{"compound": "AgZr4Hf", "space_group": "P4/mmm", "system": "C_{i}^{0} defect, 24 atoms/cell", "method": "DFT (LDA)", "electronic DOS in a window of about ±0.4 eV centered on the Fermi energy [states/eV per atom]": 1.023}